Computed values

Task: estimate the HSE06 on r²SCAN geometries result for an O atom (bonded to 1 In and 3 Zn; 3.52 Å from the defect) at interstitial H (charge +1; as a hydroxyl; nearest metals Zn at 2.2 Å, Ga at 2.3 Å, In at 2.4 Å, In at 2.6 Å and Zn at 2.7 Å) in non-crystalline InGaZnO4 (remark: such values missed their lab check; a learned potential made the glass).
Answer: quadrupole coupling C_Q of ¹⁷O 1.92 MHz

Task: estimate the r²SCAN with semicore states result for an O atom (bonded to 4 Zn at 1.90 to 1.98 Å) in amorphous oxide with a metal composition of In:Ga:Zn = 1:3:6 (pristine structure from quench run 2) (remark: such values missed their lab check; a learned potential made the glass).
Answer: quadrupole coupling C_Q of ¹⁷O 1.86 MHz

Q: What does r²SCAN+rVV10 on rev-vdW-DF2 geometries give for one Sb atom on suspended single-layer 1H-TaS2 containing one Ta vacancy (remark: this method missed its lab check; noisy, as this method makes the sheet falsely magnetic)?
A: The binding energy (at its deepest site, against the free atom, positive if bound) is 4.34 eV, the energy relative to the free atom (at the transition state for passing through) is -3.07 eV, the energy relative to an adatom on the pristine sheet (at its deepest site) is -2.53 eV and the energy relative to an adatom on the pristine sheet (at the transition state for passing through) is -1.26 eV.

Q: What does B2GP-PLYP-D3(BJ)//ωB97X-D3(BJ) give for the gas-phase dissociative electron attachment e⁻ + InH2(tBu) → InH(tBu)⁻ + H (remark: not checked against measurements)?
A: The thermochemical threshold energy at 0 K is 1.47 eV.

Task: estimate the B2GP-PLYP-D3(BJ)//ωB97X-D3(BJ) result for the reaction Mo(O)H2(g) + e⁻ → MoH2(g) + O⁻(g) (remark: not checked against measurements).
Answer: thermochemical threshold energy at 0 K 5.27 eV

Q: What does dielectric-dependent r²SCAN hybrid on r²SCAN geometries give for the perfect a-type screw dislocation in the basal plane of aluminium nitride (P6_3mc, #186) (Burgers vector 1/3⟨11-20⟩, line along ⟨11-20⟩, core structure: shuffle set, in the middle of a six-membered ring, dipole array with cores 15 Å apart) (remark: not checked against measurements)?
A: The line energy (core and elastic parts) is 1.644 eV/Å.

Q: What does r²SCAN give for an O atom (bonded to 3 Ga; 2.96 Å from the defect) at an O vacancy (charge 0; the missing O was bonded to 3 Ga; nearest metals Ga at 1.5 Å, Ga at 1.7 Å, Ga at 2.0 Å, Ga at 2.8 Å and Ga at 3.1 Å) in non-crystalline Ga2O3 (remark: such values missed their lab check; a learned potential made the glass)?
A: The quadrupole coupling C_Q of ¹⁷O is 5.16 MHz and the field-gradient asymmetry η is 0.71.

Task: estimate the LC-ωPBE-D3(BJ)/SMD//B3LYP-D4 result for the aqueous cleavage of the Si-N bond of Si(OH)3-NH2 (a cluster model of silicon nitride) by water (1 further explicit water, in pure water, associative path) (remark: this method missed its lab check; ωB97M-V's Si-N barriers are far below those from measured etch rates).
Answer: Gibbs energy barrier at 25 °C (largest rise from the reactants or any minimum reached first) 64.4 kJ/mol and log10 of the Eyring rate per bond in s⁻¹ (25 °C, in pure water) 1.5